- magnesium niobate (C2/m, monoclinic), holes: r2SCAN with spin–orbit coupling Seebeck coefficient at 900 K and a carrier concentration of 1e+18 cm⁻³ 874 uV/K, Seebeck coefficient at 900 K and a carrier concentration of 1e+19 cm⁻³ 676 uV/K, Seebeck coefficient at 900 K and a carrier concentration of 1e+20 cm⁻³ 478 uV/K, Seebeck coefficient at 900 K and a carrier concentration of 1e+21 cm⁻³ 281 uV/K
- mercury(II) hydroxide nitrate (P2_1/c, monoclinic), holes: r2SCAN with spin–orbit coupling (remark: The holes are so heavy that they may hop rather than move in bands, which the calculation assumes) Seebeck coefficient at 900 K and a carrier concentration of 1e+18 cm⁻³ 865 uV/K, Seebeck coefficient at 900 K and a carrier concentration of 1e+19 cm⁻³ 667 uV/K, Seebeck coefficient at 900 K and a carrier concentration of 1e+20 cm⁻³ 468 uV/K, Seebeck coefficient at 900 K and a carrier concentration of 1e+21 cm⁻³ 270 uV/K